Calculated properties

DFT-r2SCAN predicts that NaAg2PS4 (space group P-42c) (remark: doubtful: it includes the strain energy of another functional's geometry) has an E_form of -0.46 eV per atom.

DFT-PBEsol gives rhombohedral strontium lead sulfide SrPbS2 (space group #166) an E_form of -1.36 eV per atom.

DFT-PBEsol gives rhombohedral lithium niobium zinc oxide Li4NbZn3O8 (space group #166) an E_form of -1.87 eV per atom.

optB88-vdW predicts that rhombohedral yttrium aluminum gallium nitride YAlGa2N4 (space group #160) (remark: doubtful: it includes the strain energy of another functional's geometry) has an E_form of -0.80 eV per atom.

DFT-r2SCAN predicts that orthorhombic tungsten titanium oxide WTi3O8 (space group #65) (remark: doubtful: it includes the strain energy of another functional's geometry) has an E_form of -3.01 eV per atom.

r2SCAN+rVV10 predicts that rhombohedral titanium scandium oxide TiScO3 (space group #161) (remark: doubtful: it includes the strain energy of another functional's geometry) has an E_form of -3.54 eV per atom.

MACE-MPA-0 (machine-learned potential) predicts that tetragonal bismuth scandium aluminum oxide Bi2ScAlO6 (space group #123) has an E_form of -2.16 eV per atom.

SevenNet-l3i5 (machine-learned potential) gives Ge3Sn (space group P63mc) an E_form of 0.03 eV per atom.

DFT-r2SCAN gives tetragonal lanthanum scandium aluminum oxide La2ScAlO6 (space group #123) an E_form of -3.69 eV per atom.

DFT-PBEsol predicts that Cd2SnS2Te (space group Imm2) has an E_form of -0.39 eV per atom.

AM05 predicts that rhombohedral cadmium magnesium telluride Cd4MgTe5 (space group #160) (remark: doubtful: it includes the strain energy of another functional's geometry) has an E_form of -0.48 eV per atom.

DFT-PBE gives monoclinic ZrGe2SiO8 (space group #5) an E_form of -2.29 eV per atom.